Computed values

According to r2SCAN+U, MnCoIO6 in P-31c has a splitting between the top valence band and the next same-spin band of 0.00 eV.
At the DFT (r2SCAN) level, Ca5Cu6O12 in P2/c shows a splitting between the top valence band and the next same-spin band of 0.00 eV.
At the r2SCAN+U level, LiCuMnCl4 in Imma shows a splitting between the top valence band and the next same-spin band of 0.00 eV.
According to r2SCAN+U, alpha-FeSO4 in Cmcm has a splitting between the top valence band and the next same-spin band of 0.14 eV.
According to r2SCAN+rVV10, K2Sc2NpSe6 in C2/m has a splitting between the top valence band and the next same-spin band of 0.03 eV.
At the r2SCAN+rVV10 level, Pu2AgRb3S6 in C2/m shows a splitting between the top valence band and the next same-spin band of 0.00 eV.
According to DFT (r2SCAN), Np3FeK2O12 in C2/m has a splitting between the top valence band and the next same-spin band of 0.00 eV and an E_VBM − E_VBM(opposite spin) of 0.38 eV.
At the r2SCAN+U+rVV10 level, CoNaCsCl4 in P2_1/m shows a splitting between the top valence band and the next same-spin band of 0.00 eV.
According to r2SCAN+U, V2Mn3Ca2Ba7O20 in R-3m has a splitting between the top valence band and the next same-spin band of 0.13 eV.
According to r2SCAN+rVV10, SnPuNaBr6 in P-31c has a splitting between the top valence band and the next same-spin band of 0.00 eV and an E_VBM − E_VBM(opposite spin) of 0.54 eV.
According to DFT (r2SCAN), NpAgTlS3 in Cmcm has a splitting between the top valence band and the next same-spin band of 0.10 eV.
At the DFT (r2SCAN) level, RhCaBa2O6 in Fm-3m shows a splitting between the top valence band and the next same-spin band of 0.12 eV.